Simulation summary

an isolated pair of neutral K and I atoms (lowest electronic state found) was studied in scalar-relativistic r²SCAN, where its energy of the next electron configuration found above the lowest (0.3 Å apart) equals 0.53 eV, its energy of the next electron configuration found above the lowest (0.35 Å apart) equals 0.34 eV, its energy of the next electron configuration found above the lowest (0.45 Å apart) equals 0.89 eV, its energy of the next electron configuration found above the lowest (0.5 Å apart) equals 0.16 eV, its energy of the next electron configuration found above the lowest (0.8 Å apart) equals 0.01 eV and its energy of the next electron configuration found above the lowest (0.9 Å apart) equals 0.84 eV.
Within scalar-relativistic r²SCAN, the Co–Sb pair (neutral atoms, isolated) (lowest-energy electronic state found) is found to have an energy of the next electron configuration found above the lowest (1.2 Å apart) of 1 eV, an energy of the next electron configuration found above the lowest (1.3 Å apart) of 0.10 eV, an energy of the next electron configuration found above the lowest (1.4 Å apart) of 0.03 eV, an energy of the next electron configuration found above the lowest (1.5 Å apart) of 0.17 eV, an energy of the next electron configuration found above the lowest (1.6 Å apart) of 0.02 eV and an energy of the next electron configuration found above the lowest (1.8 Å apart) of 0.05 eV.
the Ga–W pair (neutral atoms, isolated) (lowest-energy electronic state found) was studied in scalar-relativistic r²SCAN, where its energy of the next electron configuration found above the lowest (1.6 Å apart) equals 0.61 eV, its energy of the next electron configuration found above the lowest (1.8 Å apart) equals 0.14 eV, its energy of the next electron configuration found above the lowest (2 Å apart) equals 0.46 eV, its energy of the next electron configuration found above the lowest (2.2 Å apart) equals 0.03 eV and its energy of the next electron configuration found above the lowest (2.4 Å apart) equals 0.35 eV.
Within scalar-relativistic r²SCAN, an isolated pair of neutral Li and In atoms (lowest electronic state found) is found to have an energy of the next electron configuration found above the lowest (2 Å apart) of 0.13 eV, an energy of the next electron configuration found above the lowest (2.2 Å apart) of 0.43 eV and an energy of the next electron configuration found above the lowest (2.4 Å apart) of 0.36 eV.
the Rh–Au pair (neutral atoms, isolated) (lowest-energy electronic state found) was studied in scalar-relativistic r²SCAN, where its energy of the next electron configuration found above the lowest (1.5 Å apart) equals 0.34 eV, its energy of the next electron configuration found above the lowest (1.6 Å apart) equals 0.33 eV, its energy of the next electron configuration found above the lowest (1.8 Å apart) equals 0.22 eV, its energy of the next electron configuration found above the lowest (2 Å apart) equals 0.08 eV, its energy of the next electron configuration found above the lowest (2.2 Å apart) equals 0.06 eV and its energy of the next electron configuration found above the lowest (2.4 Å apart) equals 0.10 eV.
the Sb–Xe pair (neutral atoms, isolated) (lowest-energy electronic state found) was studied in scalar-relativistic r²SCAN, where its energy of the next electron configuration found above the lowest (0.35 Å apart) equals 0.10 eV, its energy of the next electron configuration found above the lowest (0.6 Å apart) equals 0.56 eV, its energy of the next electron configuration found above the lowest (0.8 Å apart) equals 0.01 eV, its energy of the next electron configuration found above the lowest (0.9 Å apart) equals 0.41 eV, its energy of the next electron configuration found above the lowest (1 Å apart) equals 0.79 eV and its energy of the next electron configuration found above the lowest (2.6 Å apart) equals 0.48 eV.
the Ti–Ga pair (neutral atoms, isolated) (lowest-energy electronic state found) was studied in scalar-relativistic r²SCAN, where its energy of the next electron configuration found above the lowest (2 Å apart) equals 0.51 eV and its energy of the next electron configuration found above the lowest (2.2 Å apart) equals 0.58 eV.
Within scalar-relativistic r²SCAN, the V–Br pair (neutral atoms, isolated) (lowest-energy electronic state found) is found to have an energy of the next electron configuration found above the lowest (0.25 Å apart) of 0.87 eV, an energy of the next electron configuration found above the lowest (0.35 Å apart) of 0.05 eV, an energy of the next electron configuration found above the lowest (0.7 Å apart) of 0.39 eV, an energy of the next electron configuration found above the lowest (0.8 Å apart) of 0.11 eV, an energy of the next electron configuration found above the lowest (0.9 Å apart) of 0.20 eV and an energy of the next electron configuration found above the lowest (1 Å apart) of 0.42 eV.
an isolated pair of neutral V and Ag atoms (lowest electronic state found) was studied in scalar-relativistic r²SCAN, where its energy of the next electron configuration found above the lowest (0.8 Å apart) equals 1 eV, its energy of the next electron configuration found above the lowest (1 Å apart) equals 0.97 eV, its energy of the next electron configuration found above the lowest (1.1 Å apart) equals 0.53 eV, its energy of the next electron configuration found above the lowest (1.2 Å apart) equals 0.06 eV, its energy of the next electron configuration found above the lowest (1.3 Å apart) equals 0.23 eV and its energy of the next electron configuration found above the lowest (1.4 Å apart) equals 0.35 eV.
Within scalar-relativistic r²SCAN, the Y–Sb pair (neutral atoms, isolated) (lowest-energy electronic state found) is found to have an energy of the next electron configuration found above the lowest (0.3 Å apart) of 0.01 eV, an energy of the next electron configuration found above the lowest (0.35 Å apart) of 0.60 eV, an energy of the next electron configuration found above the lowest (0.4 Å apart) of 0.17 eV, an energy of the next electron configuration found above the lowest (0.5 Å apart) of 0.90 eV, an energy of the next electron configuration found above the lowest (0.6 Å apart) of 0.10 eV and an energy of the next electron configuration found above the lowest (0.7 Å apart) of 0.85 eV.
Within scalar-relativistic r²SCAN, an isolated pair of neutral Cl and Re atoms (lowest electronic state found) is found to have an energy of the next electron configuration found above the lowest (0.3 Å apart) of 0.86 eV, an energy of the next electron configuration found above the lowest (0.35 Å apart) of 0.49 eV, an energy of the next electron configuration found above the lowest (0.6 Å apart) of 0.25 eV, an energy of the next electron configuration found above the lowest (0.7 Å apart) of 0.09 eV, an energy of the next electron configuration found above the lowest (1 Å apart) of 0.15 eV and an energy of the next electron configuration found above the lowest (1.1 Å apart) of 0.56 eV.
Within scalar-relativistic r²SCAN, the Co–Kr pair (neutral atoms, isolated) (lowest-energy electronic state found) is found to have an energy of the next electron configuration found above the lowest (0.4 Å apart) of 0.24 eV, an energy of the next electron configuration found above the lowest (0.5 Å apart) of 0.57 eV, an energy of the next electron configuration found above the lowest (1 Å apart) of 0.40 eV, an energy of the next electron configuration found above the lowest (1.2 Å apart) of 0.46 eV, an energy of the next electron configuration found above the lowest (1.3 Å apart) of 0.02 eV and an energy of the next electron configuration found above the lowest (1.4 Å apart) of 0.33 eV.
Within scalar-relativistic r²SCAN, the B–In pair (neutral atoms, isolated) (lowest-energy electronic state found) is found to have an energy of the next electron configuration found above the lowest (0.9 Å apart) of 0.99 eV, an energy of the next electron configuration found above the lowest (1 Å apart) of 0.72 eV, an energy of the next electron configuration found above the lowest (1.1 Å apart) of 0.59 eV, an energy of the next electron configuration found above the lowest (1.2 Å apart) of 0.61 eV, an energy of the next electron configuration found above the lowest (1.3 Å apart) of 0.74 eV and an energy of the next electron configuration found above the lowest (1.4 Å apart) of 0.95 eV.
Within scalar-relativistic r²SCAN, an isolated pair of neutral Zn and As atoms (lowest electronic state found) is found to have an energy of the next electron configuration found above the lowest (1.8 Å apart) of 0.83 eV, an energy of the next electron configuration found above the lowest (2 Å apart) of 0.29 eV, an energy of the next electron configuration found above the lowest (2.2 Å apart) of 0.15 eV and an energy of the next electron configuration found above the lowest (2.4 Å apart) of 0.51 eV.
Within scalar-relativistic r²SCAN, the Be–Y pair (neutral atoms, isolated) (lowest-energy electronic state found) is found to have an energy of the next electron configuration found above the lowest (0.1 Å apart) of 0.78 eV, an energy of the next electron configuration found above the lowest (0.125 Å apart) of 0.57 eV, an energy of the next electron configuration found above the lowest (0.15 Å apart) of 0.51 eV, an energy of the next electron configuration found above the lowest (0.2 Å apart) of 0.50 eV, an energy of the next electron configuration found above the lowest (0.25 Å apart) of 0.33 eV and an energy of the next electron configuration found above the lowest (0.3 Å apart) of 0.24 eV.
the S–I pair (neutral atoms, isolated) (lowest-energy electronic state found) was studied in scalar-relativistic r²SCAN, where its energy of the next electron configuration found above the lowest (0.25 Å apart) equals 0.86 eV, its energy of the next electron configuration found above the lowest (0.35 Å apart) equals 0.35 eV, its energy of the next electron configuration found above the lowest (0.4 Å apart) equals 0.40 eV, its energy of the next electron configuration found above the lowest (0.45 Å apart) equals 0.75 eV, its energy of the next electron configuration found above the lowest (0.5 Å apart) equals 0.37 eV and its energy of the next electron configuration found above the lowest (0.7 Å apart) equals 0.30 eV.
Within scalar-relativistic r²SCAN, the P–Y pair (neutral atoms, isolated) (lowest-energy electronic state found) is found to have an energy of the next electron configuration found above the lowest (0.5 Å apart) of 0.99 eV, an energy of the next electron configuration found above the lowest (0.8 Å apart) of 0.06 eV, an energy of the next electron configuration found above the lowest (0.9 Å apart) of 0.72 eV, an energy of the next electron configuration found above the lowest (1 Å apart) of 0.61 eV, an energy of the next electron configuration found above the lowest (1.1 Å apart) of 0.22 eV and an energy of the next electron configuration found above the lowest (1.2 Å apart) of 0.88 eV.
Within scalar-relativistic r²SCAN, the O–Na pair (neutral atoms, isolated) (lowest-energy electronic state found) is found to have an energy of the next electron configuration found above the lowest (1.6 Å apart) of 0.58 eV.
the Tc–Pt pair (neutral atoms, isolated) (lowest-energy electronic state found) was studied in scalar-relativistic r²SCAN, where its energy of the next electron configuration found above the lowest (0.9 Å apart) equals 0.18 eV, its energy of the next electron configuration found above the lowest (1 Å apart) equals 0.24 eV, its energy of the next electron configuration found above the lowest (1.1 Å apart) equals 0.02 eV, its energy of the next electron configuration found above the lowest (1.2 Å apart) equals 0.09 eV, its energy of the next electron configuration found above the lowest (1.3 Å apart) equals 0.40 eV and its energy of the next electron configuration found above the lowest (1.4 Å apart) equals 0.62 eV.
Within scalar-relativistic r²SCAN, the P–Br pair (neutral atoms, isolated) (lowest-energy electronic state found) is found to have an energy of the next electron configuration found above the lowest (0.25 Å apart) of 0.52 eV, an energy of the next electron configuration found above the lowest (0.3 Å apart) of 0.10 eV, an energy of the next electron configuration found above the lowest (0.6 Å apart) of 0.04 eV, an energy of the next electron configuration found above the lowest (0.7 Å apart) of 0.08 eV and an energy of the next electron configuration found above the lowest (0.8 Å apart) of 0.60 eV.
Within scalar-relativistic r²SCAN, an isolated pair of neutral P and Ru atoms (lowest electronic state found) is found to have an energy of the next electron configuration found above the lowest (0.35 Å apart) of 0.86 eV, an energy of the next electron configuration found above the lowest (0.4 Å apart) of 0.50 eV, an energy of the next electron configuration found above the lowest (0.45 Å apart) of 0.60 eV, an energy of the next electron configuration found above the lowest (0.6 Å apart) of 0.24 eV, an energy of the next electron configuration found above the lowest (0.7 Å apart) of 0.06 eV and an energy of the next electron configuration found above the lowest (0.9 Å apart) of 0.17 eV.
Within scalar-relativistic r²SCAN, the B–Bi pair (neutral atoms, isolated) (lowest-energy electronic state found) is found to have an energy of the next electron configuration found above the lowest (0.2 Å apart) of 0.52 eV, an energy of the next electron configuration found above the lowest (0.25 Å apart) of 0.57 eV, an energy of the next electron configuration found above the lowest (1.6 Å apart) of 0.79 eV, an energy of the next electron configuration found above the lowest (1.8 Å apart) of 0.09 eV and an energy of the next electron configuration found above the lowest (2 Å apart) of 0.69 eV.
the Nb–In pair (neutral atoms, isolated) (lowest-energy electronic state found) was studied in scalar-relativistic r²SCAN, where its energy of the next electron configuration found above the lowest (1 Å apart) equals 0.01 eV, its energy of the next electron configuration found above the lowest (1.1 Å apart) equals 0.01 eV, its energy of the next electron configuration found above the lowest (1.2 Å apart) equals 0.02 eV, its energy of the next electron configuration found above the lowest (1.3 Å apart) equals 0.14 eV, its energy of the next electron configuration found above the lowest (1.4 Å apart) equals 0.11 eV and its energy of the next electron configuration found above the lowest (1.5 Å apart) equals 0.02 eV.
the Cu–Ag pair (neutral atoms, isolated) (lowest-energy electronic state found) was studied in scalar-relativistic r²SCAN, where its energy of the next electron configuration found above the lowest (0.3 Å apart) equals 0.97 eV, its energy of the next electron configuration found above the lowest (0.4 Å apart) equals 0.57 eV, its energy of the next electron configuration found above the lowest (0.5 Å apart) equals 0.49 eV, its energy of the next electron configuration found above the lowest (0.8 Å apart) equals 0.75 eV, its energy of the next electron configuration found above the lowest (0.9 Å apart) equals 0.09 eV and its energy of the next electron configuration found above the lowest (1 Å apart) equals 0.09 eV.